Relaxed structures from a DFT study of these cases:
- solid Hf(C14H18)2; molecular crystal
- gaseous Hf(C14H18)2

They can include metastable forms, forms that only their symmetry keeps from distorting, and reference structures, such as a clean host or a free molecule. Many lattices were held, and may come from another functional.

The crystal (Hf(C14H18)2), relaxed in rev-vdW-DF2 with the lattice free:
{"group": "C222_1", "cell": {"a": 17.036, "b": 27.697, "c": 18.554}, "sites": [["C", "8c", 0.0004, 0.4317, 0.5925], ["C", "8c", 0.0044, 0.0605, 0.8446], ["C", "8c", 0.0062, 0.0795, 0.2111], ["C", "8c", 0.0123, 0.4377, 0.4013], ["C", "8c", 0.0276, 0.4214, 0.9795], ["C", "8c", 0.0311, 0.1978, 0.1039], ["C", "8c", 0.0329, 0.0771, 0.7751], ["C", "8c", 0.0401, 0.4228, 0.4716], ["C", "8c", 0.0463, 0.4304, 0.839], ["C", "8c", 0.0475, 0.3009, 0.6474], ["C", "8c", 0.0487, 0.0595, 0.9147], ["C", "8c", 0.0573, 0.319, 0.1395], ["C", "8c", 0.0594, 0.4401, 0.3334], ["C", "8c", 0.0683, 0.0679, 0.3228], ["C", "8c", 0.0703, 0.4448, 0.0922], ["C", "8c", 0.0724, 0.181, 0.6138], ["C", "8c", 0.0799, 0.0568, 0.6623], ["C", "8c", 0.0829, 0.4389, 0.5871], ["C", "8c", 0.0836, 0.0688, 0.4024], ["C", "8c", 0.0858, 0.0634, 0.1974], ["C", "8c", 0.0956, 0.4366, 0.0195], ["C", "8c", 0.1029, 0.0643, 0.7347], ["C", "8c", 0.1083, 0.4356, 0.5134], ["C", "8c", 0.1086, 0.3025, 0.9767], ["C", "8c", 0.1168, 0.1915, 0.2519], ["C", "8c", 0.1181, 0.1926, 0.1114], ["C", "8c", 0.123, 0.1969, 0.7765], ["C", "8c", 0.1236, 0.061, 0.267], ["C", "8c", 0.1261, 0.4545, 0.1528], ["C", "8c", 0.1283, 0.062, 0.1264], ["C", "8c", 0.1328, 0.3074, 0.4997], ["C", "8c", 0.1342, 0.3068, 0.6401], ["C", "8c", 0.1353, 0.0488, 0.6009], ["C", "8c", 0.1378, 0.4443, 0.6494], ["C", "8c", 0.1396, 0.3181, 0.1107], ["C", "8c", 0.1546, 0.1819, 0.6424], ["C", "8c", 0.1549, 0.1836, 0.9753], ["C", "8c", 0.1577, 0.1901, 0.1802], ["C", "8c", 0.1631, 0.3104, 0.0386], ["C", "8c", 0.1705, 0.3149, 0.7764], ["C", "8c", 0.172, 0.1855, 0.0545], ["C", "8c", 0.1737, 0.3097, 0.5714], ["C", "8c", 0.178, 0.1892, 0.7147], ["C", "8c", 0.1787, 0.4377, 0.9931], ["C", "8c", 0.1849, 0.0647, 0.7639], ["C", "8c", 0.1879, 0.314, 0.6972], ["C", "8c", 0.1916, 0.4377, 0.4873], ["C", "8c", 0.1928, 0.3138, 0.291], ["C", "8c", 0.2082, 0.1869, 0.462], ["C", "8c", 0.2095, 0.3307, 0.1514], ["C", "8c", 0.2104, 0.0564, 0.2767], ["C", "8c", 0.2244, 0.1694, 0.6016], ["C", "8c", 0.2369, 0.1739, 0.1649], ["C", "8c", 0.2376, 0.3145, 0.2212], ["C", "8c", 0.2473, 0.174, 0.0869], ["C", "8c", 0.2475, 0.314, 0.0321], ["H", "8c", 0.0024, 0.1635, 0.1191], ["H", "8c", 0.0069, 0.2256, 0.1399], ["H", "8c", 0.0135, 0.2066, 0.0483], ["H", "8c", 0.0142, 0.3075, 0.0988], ["H", "8c", 0.0182, 0.3356, 0.6356], ["H", "8c", 0.0237, 0.2744, 0.6091], ["H", "8c", 0.0296, 0.1934, 0.654], ["H", "8c", 0.0304, 0.0291, 0.9491], ["H", "8c", 0.0305, 0.2896, 0.702], ["H", "8c", 0.0316, 0.4607, 0.8031], ["H", "8c", 0.0358, 0.397, 0.8077], ["H", "8c", 0.0396, 0.0929, 0.9464], ["H", "8c", 0.0411, 0.4707, 0.2994], ["H", "8c", 0.0412, 0.356, 0.1558], ["H", "8c", 0.0426, 0.0453, 0.4322], ["H", "8c", 0.0502, 0.2957, 0.1874], ["H", "8c", 0.053, 0.4071, 0.3002], ["H", "8c", 0.0555, 0.1439, 0.5986], ["H", "8c", 0.0565, 0.2816, 0.9926], ["H", "8c", 0.0657, 0.2035, 0.5651], ["H", "8c", 0.0722, 0.2191, 0.761], ["H", "8c", 0.0762, 0.2225, 0.2557], ["H", "8c", 0.0763, 0.1056, 0.4246], ["H", "8c", 0.0815, 0.1586, 0.2611], ["H", "8c", 0.087, 0.0601, 0.0808], ["H", "8c", 0.0871, 0.3377, 0.9564], ["H", "8c", 0.093, 0.276, 0.4961], ["H", "8c", 0.0947, 0.1953, 0.9626], ["H", "8c", 0.0969, 0.4705, 0.1998], ["H", "8c", 0.0971, 0.34, 0.4897], ["H", "8c", 0.0993, 0.1618, 0.7953], ["H", "8c", 0.1058, 0.0329, 0.5538], ["H", "8c", 0.1071, 0.4543, 0.6994], ["H", "8c", 0.1098, 0.4322, 0.8497], ["H", "8c", 0.111, 0.3018, 0.7885], ["H", "8c", 0.1123, 0.0559, 0.9059], ["H", "8c", 0.1224, 0.4444, 0.3444], ["H", "8c", 0.1295, 0.3084, 0.282], ["H", "8c", 0.1372, 0.2837, 0.9315], ["H", "8c", 0.1435, 0.057, 0.4158], ["H", "8c", 0.1446, 0.1903, 0.4708], ["H", "8c", 0.152, 0.2144, 0.8226], ["H", "8c", 0.154, 0.4204, 0.17], ["H", "8c", 0.1588, 0.1947, 0.2968], ["H", "8c", 0.1616, 0.0835, 0.5839], ["H", "8c", 0.1619, 0.1465, 0.9544], ["H", "8c", 0.1651, 0.0945, 0.1186], ["H", "8c", 0.1675, 0.0304, 0.1224], ["H", "8c", 0.1686, 0.4097, 0.6591], ["H", "8c", 0.1737, 0.4791, 0.1363], ["H", "8c", 0.1751, 0.3042, 0.4551], ["H", "8c", 0.1752, 0.3519, 0.7984], ["H", "8c", 0.1832, 0.4526, 0.9382], ["H", "8c", 0.1835, 0.4716, 0.6391], ["H", "8c", 0.1842, 0.0249, 0.6162], ["H", "8c", 0.1914, 0.0413, 0.8117], ["H", "8c", 0.1953, 0.2067, 0.9441], ["H", "8c", 0.1981, 0.4604, 0.4388], ["H", "8c", 0.1993, 0.3481, 0.3212], ["H", "8c", 0.2019, 0.1015, 0.7805], ["H", "8c", 0.204, 0.401, 0.9921], ["H", "8c", 0.212, 0.2924, 0.8073], ["H", "8c", 0.2128, 0.2846, 0.3269], ["H", "8c", 0.2133, 0.4012, 0.4733], ["H", "8c", 0.2165, 0.4596, 0.0282], ["H", "8c", 0.2176, 0.1536, 0.4302], ["H", "8c", 0.2263, 0.2174, 0.4276], ["H", "8c", 0.2267, 0.0489, 0.333], ["H", "8c", 0.2278, 0.0529, 0.7234], ["H", "8c", 0.2314, 0.4521, 0.5287], ["H", "8c", 0.2359, 0.028, 0.2425], ["H", "8c", 0.2389, 0.0906, 0.2607], ["Hf", "4a", 0.0064, 0.5, 0.5], ["Hf", "4b", 0, 0.0013, 0.25], ["Hf", "8c", 0.2426, 0.2523, 0.1266]]}

A free molecule (28 C, 36 H and 1 Hf atoms), relaxed in rev-vdW-DF2:
65
pbc="F F F"
H -1.687 -3.669 0.884
H -1.006 -3.95 2.496
H 0.036 -4.075 1.065
H 1.631 3.701 0.856
H 0.848 4.039 2.409
H -0.099 4.111 0.912
H -1.425 3.806 -1.105
H -2.88 2.787 -1.015
H -2.265 3.317 -2.59
H 1.489 -3.842 -0.872
H 2.936 -2.818 -0.726
H 2.423 -3.407 -2.316
H 2.921 -1.794 1.45
H 2.417 -2.352 3.052
H 2.003 -3.304 1.611
H -3.501 -0.314 1.423
H -3.333 -1.613 2.62
H -3.23 -1.981 0.886
H 3.159 1.711 2.768
H 3.169 2.015 1.018
H 3.403 0.37 1.633
H -2.099 3.358 1.357
H -2.605 2.459 2.803
H -3.006 1.842 1.193
H -3.682 0.645 -1.083
H -3.282 -0.997 -1.617
H -3.544 0.284 -2.816
H 2.118 2.768 -1.305
H 0.714 3.829 -1.533
H 1.531 3.115 -2.939
H -2.033 -2.816 -1.337
H -0.619 -3.883 -1.435
H -1.343 -3.223 -2.916
H 3.38 0.942 -1.439
H 3.743 -0.679 -0.821
H 3.717 -0.382 -2.571
C -0.796 -3.506 1.506
C 0.702 3.559 1.425
C -1.96 2.973 -1.585
C 2.054 -3.027 -1.346
C 2.098 -2.28 1.997
C -2.953 -1.238 1.651
C 2.842 1.301 1.791
C -2.219 2.349 1.774
C -3.106 0.067 -1.824
C 1.205 2.918 -1.903
C -1.084 -2.987 -1.868
C 3.217 -0.13 -1.617
C -0.474 -2.052 1.657
C 0.369 2.112 1.608
C -1.112 1.746 -1.703
C 1.217 -1.805 -1.563
C 0.813 -1.516 1.887
C -1.47 -1.007 1.697
C 1.359 1.07 1.75
C -0.931 1.583 1.775
C -1.643 0.405 -1.786
C 0.293 1.73 -1.856
C -0.175 -1.797 -1.806
C 1.754 -0.468 -1.661
C 0.642 -0.107 2.195
C -0.782 0.187 2.144
C -0.536 -0.442 -2.181
C 0.676 0.362 -2.157
Hf 0 0 0
